Computed values

formula; symmetry; system; functional; remark; result
diamond cubic Si; Fd-3m; Pt on a lattice site adjacent to N on a lattice site (PtSi–NSi), net spin 0 μB at charge +1 and 1 μB at charge 0; DFT-HSE06; "one charge is never the lowest (negative U); such energies were too low in their lab check"; "vertical emission energy for radiative electron capture at charge state +1 0.48 eV; vertical photoionisation energy for electron release from charge state 0 0.72 eV; Eem for hole capture at q = 0 (vertical, if radiative) 0.42 eV; vertical photoionization energy for hole emission from charge state +1 0.66 eV"
α-Al2O3; R-3c; Be incorporated on the Al sublattice (BeAl), net spin 3 μB at charge +2 and 2 μB at charge +1; DFT-HSE06; "the spin is unsure; such energies were too low in their lab check"; "vertical emission energy for radiative electron capture at charge state +2 6.67 eV; vertical photoionization energy for hole emission from charge state +2 1.44 eV"
monoclinic HfO2; P21/c; interstitial Ni, net spin 1 μB at charge +1 and 0 μB at charge 0; HISS; "a lower electronic state was found; the host also self-traps holes; such values missed their lab check"; Eem for hole capture at q = 0 (vertical, if radiative) 3.62 eV
wurtzite AlN; P63mc; N-site vacancy adjacent to Si incorporated on the Al sublattice (VN–SiAl), net spin 1 μB at charge +1 and 0 μB at charge 0; DFT-HSE06; such energies were too low in their lab check; "vertical emission energy for radiative electron capture at charge state +1 1.14 eV; vertical photoionisation energy for electron release from charge state 0 2.70 eV; Eem for hole capture at q = 0 (vertical, if radiative) 2.89 eV; vertical photoionization energy for hole emission from charge state +1 4.45 eV"